Calculations on wurtzite GaP (P63mc) (+2.25% shear strain between [1-100] and [11-20]) with HSE06 yield a ⟨d$_{NN}$⟩ of 2.354 Å, a shortest bond length from P to its first coordination sphere of 2.354 Å and a longest P bond length in the first coordination shell of 2.372 Å.
With rSCAN, we obtain for ordered Mg$_{0.5}$Cd$_{0.25}$Zn$_{0.25}$S (Cm, #8) a conduction-band effective mass of 0.22 m_e.
Calculations on BaSrZn2Sn2 (P-3m1) with rMS-RPBEl (remark: doubtful: it includes the strain energy of another functional's geometry) yield a heat of formation of -0.5 eV atom⁻¹.
Calculations on Y$_{2}$Ir$_{2}$Co (Immm, #71) with PET-OMat-S (machine-learned potential) yield a heat of formation of -0.6 eV atom⁻¹.
With PBEsol, we obtain for Sn$_{5}$S$_{6}$ (C2/m, #12) a unit cell dimension a of 6.861 Å, a unit-cell edge length b of 11.81 Å, a unit-cell edge length c of 6.864 Å, a ρ of 4.954 g/cc, a ⟨d$_{NN}$⟩ of 2.725 Å and a conventional unit-cell parameter β of 108.7 degrees.
Calculations on Ni4P2O9 (Pnma) with r²SCAN+rVV10 (remark: doubtful: it includes the strain energy of another functional's geometry) yield a heat of formation of -1.8 eV atom⁻¹.
With vdW-DF2, we obtain for BiSb3P4Te4 (P1) (remark: doubtful: it relaxed to a cell whose proportions differ from the given one's by over 8%; without LO-TO splitting) a highest-frequency Γ mode without LO–TO splitting of 363 cm-1.
With r2SCAN, we obtain for PbGe$_{3}$Si$_{14}$C$_{2}$ (Pm, #6) (-1% (100) biaxial strain) a unit cell dimension a of 6.615 Å, a unit-cell edge length b of 3.758 Å, a unit-cell edge length c of 15.56 Å, a ρ of 3.651 g/cc, a ⟨d$_{NN}$⟩ of 2.234 Å and a shortest bond length from Ge to its first coordination sphere of 2.248 Å.
Calculations on TiGeO$_{4}$ (I$\bar{4}$m2, #119) with rigid-ion Morse (force field) yield a C44 of 91.50 GPa, a Hill-averaged Poisson ratio of 0.310, a speed of sound (longitudinal, polycrystalline) of 8.430 km/s, a transverse wave speed c$_{T}$ in a polycrystalline solid of 4.424 km/s and a Debye temperature from elastic wave velocities of 666.6 K.
Calculations on FeI$_{3}$ (P6$_{3}$/mcm, #193) (cell parameters taken from RuI$_{3}$) with PBEsol+SOC yield a maximum local spin moment of 3.317 μ_B and a maximum absolute local orbital moment of 0.181 μ_B.
With r2SCAN, we obtain for Lu$_{2}$AlNbO$_{7}$ (Cm, #8) (remark: doubtful) a hole eff. mass (directional harmonic avg.) of 3.288 m_e.
Calculations on ilmenite-type ZnGeO3 (R-3) (+3% shear strain between [1-100] and [0001]) with PBEsol yield a conduction-band effective mass of 0.23 m_e.
Calculations on YCu$_{3}$B$_{2}$ (P6/mmm, #191) with LDA yield a D(E) averaged from about 0.2 eV below to about 0.2 eV above E$_{F}$ of 0.548 states/eV per atom.
With r2SCAN, we obtain for ordered GaP$_{0.25}$As$_{0.25}$Sb$_{0.5}$ (Amm2, #38) (under an applied pressure of 1 GPa) a Debye temperature from elastic wave velocities of 321.0 K.
With r2SCAN, we obtain for CdTiN$_{2}$ (P3m1, #156) (cell parameters taken from ZnTiN$_{2}$) a hole eff. mass (directional harmonic avg.) of 0.428 m_e.
With MACE-MPA-0 (machine-learned potential), we obtain for Ni2TeSe3 (C2/m) (remark: doubtful: it includes the strain energy of another functional's geometry) a heat of formation of -0.3 eV atom⁻¹.